| formula | symmetry | system | theory | remark | result |
|---|---|---|---|---|---|
| SrZnC2N4 | P2_1/m | Si at the C position (Si_C) (site 1 of 2), on 1 of 8 sublattice sites | HSE | doubtful: the cell isn't fully relaxed | ΔE_sub 2.00 eV |
| HfCu2 | P6/mmm | Au at the Cu position (Au_Cu), on 1 of 24 sublattice sites | optB88-vdW | doubtful: it includes the strain energy of another functional's geometry | ΔE_sub -0.52 eV |
| AcGaF6(11-20) slab | R-3m | 7.1-Å-thick slab | HISS | - | calculated electronic band gap 9.62 eV |
| Ba2CaMoO6 | C2/m | (010) surface, 8.8 Å film | HSE12s+SOC | doubtful: it includes the strain energy of another functional's geometry | specific surface energy 1.01 J m⁻² |
| LaPdAuGe2 | - | (100) surface slab, slab thickness of about 9 Å, surface indexed in the ordered cell | HSE | - | work function 4.10 eV |
| ScNbP(010) slab | Pnma | 5.3-Å-thick slab | PET-OMAD-S (machine-learned potential) | - | specific surface energy 2.12 J m⁻² |
| L10 TaIr | - | - | r²SCAN+SOC | - | calculated electronic band gap 0.00 eV |
| La4Ti2Zn2BiAs3O4 | Fmm2 | - | SevenNet-l3i5 (machine-learned potential) | - | volume 20.5 Å3/atom |